Calculated properties

RbNaTeCl6 (P312), -3.6% uniaxial strain along [1-100], other dimensions held by PET-OMat-S (machine-learned potential) -> E_strained − E_unstrained 2.618 meV/atom, σ (uniaxial, tension positive) -0.675 GPa
In3Ga2AlAs6 (C222) by PBEsol+D3 (remark: doubtful: the gap is so narrow that the bands may be crossed or inverted) -> calculated direct band gap 0.091 eV
CdS (cadmium sulfide) (P42/mnm), -3.6% uniaxial strain along [110] by GW (G₀W₀@HSE06) -> calculated Eg 2.5 eV [expt.: unstrained CdS (hexagonal (greenockite)): band gap = 2.42 eV (direct)]
Kr (krypton) (Pm-3n), at 6 GPa by LDA -> lowest zone-center optical phonon frequency (negative if imaginary) 41.92 cm⁻¹